Computed values

pristine (001) facet of C54-type TiSi<sub>2</sub>, surface Ti atom (bonded to H and 8 Si; level with the adsorbate-free surface's top heavy atom) beside intact adsorbed SiHMe3, coverage 0.64 × 10¹⁴ cm⁻² | r2SCAN ΔSCF on r2SCAN+rVV10 geometries (remark: its lab check passed, but had no case like this; the thin slab distorts; the surface is metastable, as it has a lower form; its calibration, in a metal, may not carry over; at best metastable, as a reacted form is lower) | binding energy of the Ti 2p3/2 photoemission line (zero at the Fermi level, calibrated using one measured line): 453.78 eV